Computed values

crystal & system & theory & remark & result \\
\hline
InAs (F-43m) with Si on 3.7% of the As sites (6.6×10²⁰ cm⁻³) & periodic array of neutral dopants, at the undoped r2SCAN+rVV10 lattice, no spin-orbit coupling & TASK on r²SCAN geometries & not checked against measurements & ΔE on doping of the lowest split VBM level -0.515 eV; share of the valence-band-edge spectral weight in the lowest split level 7 %; valence band edge shift due to doping (second split component from the bottom) 0.127 eV; spectral weight in the next-to-lowest level arising from valence band edge splitting 92 % \\
4H-SiC (P63mc) with Ga on 0.781% of the Si sites (3.8×10²⁰ cm⁻³) & periodic array of neutral dopants, site beside 4 C (hexagonal), at the undoped r2SCAN lattice, site symmetry 3m, no spin-orbit coupling & r2SCAN & not checked against measurements; another form is close in energy, and other methods may prefer it & ΔE on doping of the lowest split VBM level -0.134 eV; share of the valence-band-edge spectral weight in the lowest split level 24 %; valence band edge shift due to doping (second split component from the bottom) 0.083 eV; spectral weight in the next-to-lowest level arising from valence band edge splitting 73 % \\
In2O3 (Ia-3) with Al on 3.12% of the In sites (9.5×10²⁰ cm⁻³) & periodic array of neutral dopants, site beside 6 O, at the undoped r2SCAN lattice, site symmetry -3, no spin-orbit coupling & LAK on r²SCAN geometries & not checked against measurements; another form is close in energy, and other methods may prefer it & ΔE on doping of the lowest split VBM level -0.213 eV; share of the valence-band-edge spectral weight in the lowest split level 8 %; valence band edge shift due to doping (second split component from the bottom) 0.037 eV; spectral weight in the next-to-lowest level arising from valence band edge splitting 87 % \\
In-doped 4H-SiC (P6₃mc, 1.3×10²¹ cm⁻³, 2.78% of C sites substituted) & neutral impurity under periodic boundary conditions, hexagonal-layer site surrounded by 4 Si, site-symmetry group 3m, cell held at the undoped r2SCAN lattice, without spin-orbit coupling & LAK on r²SCAN geometries & not checked against measurements; another form is close in energy, and other methods may prefer it & doping-induced energy shift of the lowest VBM sublevel, majority spin -0.185 eV; majority-spin spectral weight of the lowest VBM sublevel 80 %; energy shift on doping of the second-lowest component of the split valence band maximum in the majority-spin channel 1.890 eV; majority-spin spectral weight of the second-lowest VBM sublevel 11 % \\
Si3Ge:N (P-4m2, 12.5% of Ge sites, [N] = 1.5×10²¹ cm⁻³) & ordered alloy, periodic array of neutral dopants, at the undoped r2SCAN lattice, site symmetry m, no spin-orbit coupling & LAK on r²SCAN geometries & not checked against measurements; another form is close in energy, and other methods may prefer it & shift due to doping of the lowest-energy minority-spin level arising from the splitting of the valence band maximum (VBM) -0.132 eV; spectral weight of the lowest minority-spin level formed by the splitting of the top of the valence band 49 %; doping-induced shift of the second-lowest level of the split valence band edge (minority spin) -0.009 eV; 2nd-lowest E_v sublevel spectral weight (minority spin) 30 % \\
F-43m InAs containing 5.6×10²⁰ cm⁻³ of Ge_As defects (3.12% of As sites) & neutral dopants in a periodic supercell, lattice constants fixed at the undoped r2SCAN+rVV10 values, without SOC & LAK on r²SCAN geometries & not checked against measurements & ΔE on doping of the lowest split VBM level -0.564 eV; share of the valence-band-edge spectral weight in the lowest split level 7 %; valence band edge shift due to doping (second split component from the bottom) 0.122 eV; spectral weight in the next-to-lowest level arising from valence band edge splitting 92 % \\
3C-SiC (space group F-43m) doped with 3.0×10²¹ cm⁻³ N occupying 6.25% of the Si sites & periodically repeated neutral impurity with 3m point symmetry, at the pure host's r2SCAN lattice constants, SOC not included & HSE06 on r²SCAN geometries & not checked against measurements; the valence band edge is ill-defined & doping-induced energy shift of the lowest VBM sublevel, majority spin -0.055 eV; majority-spin spectral weight of the lowest VBM sublevel 61 %; energy shift on doping of the second-lowest component of the split valence band maximum in the majority-spin channel 0.385 eV; majority-spin spectral weight of the second-lowest VBM sublevel 22 % \\
Ta-doped 2H-MoS2 (P63/mmc, 12.5% of Mo sites substituted, 2.3×10²¹ cm⁻³) & bulk layered structure, periodically repeated neutral impurities, r2SCAN+rVV10 lattice of the pure host, spin-orbit coupling not included & HSE06 on r²SCAN+rVV10 geometries & not checked against measurements & ΔE on doping of the lowest split VBM level -0.880 eV; share of the valence-band-edge spectral weight in the lowest split level 7 %; valence band edge shift due to doping (second split component from the bottom) 0.319 eV; spectral weight in the next-to-lowest level arising from valence band edge splitting 90 % \\